First-principles data

At the PET-OMAD-S (machine-learned potential) level, AgInSn2 (#12) (remark: doubtful) shows a formation energy per atom of 0.04 eV/atom. According to DFT (PBEsol), K2TaNbO6 (#123) has a formation energy per atom of -2.70 eV/atom. At the PBEsol+D3 level, CaSrO4 (I422) shows a formation energy per atom of -2.12 eV/atom. According to DFT (PBEsol), NbVN2 (#187) (remark: doubtful: it includes the strain energy of another functional's geometry) has a formation energy per atom of -1.27 eV/atom. According to DFT-LDA, ordered Rb2S0.5Te0.5 (#166) has a formation energy per atom of -1.17 eV/atom. At the DFT (PBE) level, MoCoNi2 (F-43m) shows a formation energy per atom of 0.11 eV/atom. At the DFT (PBEsol) level, LiCuO2 (#12) shows a formation energy per atom of -1.16 eV/atom. At the PET-MAD-S 1.6 (machine-learned potential) level, BaZn2CTe (#156) shows a formation energy per atom of -0.16 eV/atom.